Calculated properties

When triclinic Zn3CdHg2S6 (P1) is calculated with PBE+D3(BJ) (remark: doubtful: it includes the strain energy of another functional's geometry), the formation energy referenced to the Cm phases of ZnHgS2 and ZnCdS2 is -0.197 meV/atom.